{"formula": "tetragonal Pd₂Cu₂InSn", "sg": "I4mm", "xc": "r2SCAN", "ΔH_f [eV/atom]": -0.25}
{"formula": "AuCu3-type YTl₃", "xc": "PET-MAD-S 1.6 (machine-learned potential)", "ΔH_f [eV/atom]": -0.33}
{"formula": "triclinic Fe₂Sn₁₃", "sg": "P-1", "xc": "HSE06", "remark": "doubtful: it includes the strain energy of another functional's geometry", "ΔH_f [eV/atom]": 0.32}
{"formula": "monoclinic TaNbSnO₆", "sg": "Cm", "xc": "SevenNet-l3i5 (machine-learned potential)", "ΔH_f [eV/atom]": -2.36}